First-principles data

Crystal & Space group & System & Theory & Remark & Result \\
\hline
Y₅Cu₄Ga & No. 123 & -2.4% [001] uniaxial strain & PET-MAD-S 1.6 (machine-learned potential) & - & energy relative to the unstrained structure 3.042 meV/atom; uniaxial normal stress (compression negative) -1.946 GPa \\
K₄HgP₂ & No. 166 & (112̄0) in-plane biaxial strain of +0.5% & DFT (LDA) & - & energy relative to the unstrained structure 0.231 meV/atom; average in-plane normal stress (+ tensile, − compressive) 0.223 GPa \\
Mg2CdZnS4 & P3m1 & +2.4% biaxial strain in the (0001) plane, other dimensions held & MACE-MPA-0 (machine-learned potential) & - & energy relative to the unstrained structure 10.20 meV/atom; average in-plane normal stress (+ tensile, − compressive) 2.789 GPa \\
Na₃GaI₄ & No. 139 & -1.5% [110] uniaxial strain & DFT (r2SCAN) & - & energy relative to the unstrained structure 0.570 meV/atom; uniaxial normal stress (compression negative) -0.334 GPa \\
ordered Si₀.₅Sn₀.₅ & No. 164 & +2% [112̄0] uniaxial strain & GFN1-xTB (tight binding) & - & energy relative to the unstrained structure 2.003 meV/atom; uniaxial normal stress (compression negative) 1.228 GPa \\
C₈H₆S₂ & No. 14 & +2.4% [001]/[010] shear strain & rVV10 & - & energy relative to the unstrained structure 0.157 meV/atom; shearing stress (τ) 0.163 GPa \\
α-AgSbS2 & C2/c & -1.2% biaxial strain in the (100) plane & DFT-PBEsol & - & energy relative to the unstrained structure 1.020 meV/atom; average in-plane normal stress (+ tensile, − compressive) -0.579 GPa \\
Cd₂Hg₂Te₃S & No. 1 & -1% [001] uniaxial strain & PET-OMAD-S (machine-learned potential) & - & energy relative to the unstrained structure 0.189 meV/atom; uniaxial normal stress (compression negative) -0.186 GPa \\
IrCu5 & R32 & -2.25% biaxial strain in the (10-10) plane, other dimensions held & DFT (r2SCAN) & doubtful & energy relative to the unstrained structure 17.06 meV/atom \\
Mg₂Hg₄SSe₅ & No. 156 & (0001) in-plane biaxial strain of -3% & SevenNet-l3i5 (machine-learned potential) & - & energy relative to the unstrained structure 12.36 meV/atom; average in-plane normal stress (+ tensile, − compressive) -2.323 GPa \\
PtSCl2 & P-1 & +1.2% biaxial strain in the (100) plane & r2SCAN+rVV10 & - & energy relative to the unstrained structure 0.374 meV/atom; average in-plane normal stress (+ tensile, − compressive) 0.315 GPa \\
BiNbO₄ (bismuth niobate) & No. 15 & (010) in-plane biaxial strain of -1.5% & SevenNet-l3i5 (machine-learned potential) & - & energy relative to the unstrained structure 4.495 meV/atom; average in-plane normal stress (+ tensile, − compressive) -3.560 GPa \\